{"compound": "Ga3AlN4", "space_group": "Pmm2, orthorhombic", "system": "O_{N} (next to 1 Al and 3 Ga), 1 out of 16", "method": "HSE", "calculated maximum bandgap in the neighbourhood of the Fermi energy [eV]": 3.138, "calculated energy of the lowest unoccupied state relative to the highest occupied state [eV]": 0.000, "experiment": "Al0.25Ga0.75N (alloy): optical gap 4.2 eV (film, nanostructure, 10 K, approximate absorption edge, waveguide layer in GaN quantum dot heterostructure, photoluminescence excitation)"}
{"compound": "In8P5As3", "space_group": "P3m1, trigonal", "method": "HISS", "calculated maximum bandgap in the neighbourhood of the Fermi energy [eV]": 1.277, "calculated energy of the lowest unoccupied state relative to the highest occupied state [eV]": 1.277}
{"compound": "Cd5STe4", "space_group": "Cm, monoclinic", "system": "neutral Te_{Cd} (site 3 of 5), 30 atoms/cell", "method": "HSE", "calculated maximum bandgap in the neighbourhood of the Fermi energy [eV]": 1.288, "calculated energy of the lowest unoccupied state relative to the highest occupied state [eV]": 1.288}
{"compound": "TeS", "space_group": "P2_12_12_1, orthorhombic", "system": "P_{Te} (site 2 of 2), 1 out of 16", "method": "HSE06+D3(BJ)", "calculated maximum bandgap in the neighbourhood of the Fermi energy [eV]": 1.059, "calculated energy of the lowest unoccupied state relative to the highest occupied state [eV]": 0.000}
{"compound": "SrCaZnPAs", "space_group": "Cmc2_1, orthorhombic", "system": "neutral V_{P}, 30 atoms/cell", "method": "HSE", "calculated maximum bandgap in the neighbourhood of the Fermi energy [eV]": 0.957, "calculated energy of the lowest unoccupied state relative to the highest occupied state [eV]": 0.000}
{"compound": "Ba6Ni5O15", "space_group": "R32, rhombohedral", "system": "Y_{Ba} (8-fold site), 1 out of 6", "method": "PBEsol+U", "calculated maximum bandgap in the neighbourhood of the Fermi energy [eV]": 1.202, "calculated energy of the lowest unoccupied state relative to the highest occupied state [eV]": 1.202}
{"compound": "monoclinic Ba2CoSi2O7", "system": "neutral H_{i}, 24 atoms/cell", "method": "PBE0", "calculated maximum bandgap in the neighbourhood of the Fermi energy [eV]": 3.107, "calculated energy of the lowest unoccupied state relative to the highest occupied state [eV]": 3.107, "cell spin magnetic moment [Bohr magnetons]": 5, "maximum local spin moment [Bohr magnetons]": 2.613}
{"compound": "Sb4STe5", "system": "P_{Te} (site 3 of 3) in a sheet, 1 out of 10", "method": "GAM", "calculated maximum bandgap in the neighbourhood of the Fermi energy [eV]": 0.400, "calculated energy of the lowest unoccupied state relative to the highest occupied state [eV]": 0.000}
{"compound": "InGa6As6Sb", "space_group": "Cm, monoclinic", "system": "Cd_{Ga} (site 5 of 6), 1 out of 18", "method": "HSE", "calculated maximum bandgap in the neighbourhood of the Fermi energy [eV]": 0.422, "calculated energy of the lowest unoccupied state relative to the highest occupied state [eV]": 0.000}
{"compound": "CsHO", "space_group": "Pnma, orthorhombic", "system": "Rb_{Cs}, 1 out of 16", "method": "HISS+SOC", "calculated maximum bandgap in the neighbourhood of the Fermi energy [eV]": 6.234, "calculated energy of the lowest unoccupied state relative to the highest occupied state [eV]": 6.234}
{"compound": "LiCuIn2S4", "space_group": "I-4, tetragonal", "system": "Ni_{Cu}, 1 out of 4", "method": "HSE", "calculated maximum bandgap in the neighbourhood of the Fermi energy [eV]": 1.470, "calculated energy of the lowest unoccupied state relative to the highest occupied state [eV]": 1.470, "cell spin magnetic moment [Bohr magnetons]": 1, "maximum local spin moment [Bohr magnetons]": 0.939}
{"compound": "BaTeO4", "space_group": "P2_1/c, monoclinic", "system": "S_{O} (site 2 of 4), 1 out of 32", "method": "GW (G0W0@r2SCAN)", "calculated maximum bandgap in the neighbourhood of the Fermi energy [eV]": 4.899, "calculated energy of the lowest unoccupied state relative to the highest occupied state [eV]": 4.899}
{"compound": "Zn8S3Se3Te2", "space_group": "P3m1, trigonal", "system": "neutral V_{S} (site 2 of 3), 48 atoms/cell", "method": "HSE", "calculated maximum bandgap in the neighbourhood of the Fermi energy [eV]": 1.190, "calculated energy of the lowest unoccupied state relative to the highest occupied state [eV]": 1.190}
{"compound": "Na2YTlBr6", "space_group": "R3, rhombohedral", "system": "In_{Tl}, 1 out of 4", "method": "PBE0", "calculated maximum bandgap in the neighbourhood of the Fermi energy [eV]": 5.167, "calculated energy of the lowest unoccupied state relative to the highest occupied state [eV]": 5.167}
{"compound": "Mn2CoO6", "system": "Fe_{Mn} in a sheet, 1 out of 8", "method": "HISS", "remark": "doubtful: the cell isn't fully relaxed", "calculated maximum bandgap in the neighbourhood of the Fermi energy [eV]": 2.480, "calculated energy of the lowest unoccupied state relative to the highest occupied state [eV]": 2.480, "cell spin magnetic moment [Bohr magnetons]": 27, "maximum local spin moment [Bohr magnetons]": 2.971}
{"compound": "Zn3Mo2O9", "space_group": "P2_1/m, monoclinic", "method": "HSE", "calculated maximum bandgap in the neighbourhood of the Fermi energy [eV]": 4.794, "calculated energy of the lowest unoccupied state relative to the highest occupied state [eV]": 4.794}